Calculations on Sr6PuO8 (Fm-3m) with r²SCAN yield a calculated band gap of 1.11 eV.
With r²SCAN, we obtain for LaCuSi (Immm, #71) an electrons per atom (filled shells, La 5d) of 2.2, a band centre from the Fermi level (filled shells, La 5d) of -2.27 eV, an electrons per atom (filled shells, La 4f) of 0.2, a band centre from the Fermi level (filled shells, La 4f) of -1.69 eV, an electrons per atom (filled shells, Cu 3d) of 9.7 and a band centre from the Fermi level (filled shells, Cu 3d) of -3.20 eV.
Calculations on BaGa$_{2}$Sn$_{4}$ (Cmmm, #65) with r²SCAN yield a mean Bader basin volume (Ba) of 29.3 Å³, a mean Bader basin volume (Ga) of 23.6 Å³ and a mean Bader basin volume (Sn) of 29.4 Å³.
Calculations on C$_{12}$H$_{34}$Cl$_{2}$N$_{2}$O$_{2}$ (P$\bar{1}$, #2) with r²SCAN+rVV10 yield a mean Bader charge (C) of 0.15 e, a mean Bader charge (H) of 0.13 e, a mean Bader charge (O) of -1.24 e, a mean Bader charge (N) of -1.04 e and a mean Bader charge (Cl) of -0.78 e.
With r²SCAN+U, we obtain for PbCuPdF$_{6}$ (C2, #5) a site moments (Cu) of 0.80 μB.
With r²SCAN, we obtain for NiCu$_{3}$Zn$_{2}$ (C2/m, #12) a width of hyperbolic range of 0.00 eV and a mean interband ε2 from 800 to 2500 nm of 43.
With r²SCAN, we obtain for SrNi$_{4}$As$_{3}$ (P4/mmm, #123) a colour CIELAB (L*) of 76, a colour CIELAB (a*) of 6, a colour CIELAB (b*) of 15 and a colour CIELAB (C*) of 16.
With r²SCAN, we obtain for LaCu$_{7}$Zn$_{5}$ (Imm2, #44) a colour CIELAB (L*) of 85, a colour CIELAB (a*) of 5, a colour CIELAB (b*) of 6 and a colour CIELAB (C*) of 7.
Calculations on SrLaTe$_{2}$ (P$\bar{3}$m1, #164) with r²SCAN+rVV10 yield an elastic constant (C11) of 77.1 GPa, an elastic constant (C12) of 25.7 GPa, an elastic constant (C13) of 37.3 GPa, an elastic constant (C33) of 67.5 GPa, an elastic constant (C44) of 40.0 GPa and an elastic constant (C14) of 18.9 GPa.
With r²SCAN, we obtain for NdTbCu2O2Se2 (P4mm) an electron mass (in the ab plane) of 0.26 m_e and an electron mass (along c) of 0.42 m_e.
Calculations on LiBaP (P63/mmc) with r²SCAN+rVV10 yield an electron mass (in the ab plane) of 0.40 m_e and an electron mass (along c) of 0.60 m_e.
Calculations on SrFeHf2N4 (No. 63) with r²SCAN yield a field gradient Vzz (Hf) of 5.99 ×10²¹ V/m², a field gradient's asymmetry (Hf) of 0.91, a quadrupole coupling size (Hf) of 488 MHz and a highest NQR line (Hf) of 95.2 MHz.
With r²SCAN, we obtain for TiPdAgAl (F-43m) a volume of 15.6 Å³/atom.
With r²SCAN, we obtain for Sr$_{8}$Pt$_{2}$Au (C2/m, #12) an elastic constant (C46) of 3.7 GPa.
Calculations on CaPtInSn (Amm2, #38) with r²SCAN yield a width of hyperbolic range of 0.00 eV and a mean interband ε2 from 800 to 2500 nm of 28.
With r²SCAN+rVV10, we obtain for ClF$_{3}$ (Pnma, #62) a mean Bader charge (Cl) of 1.36 e and a mean Bader charge (F) of -0.45 e.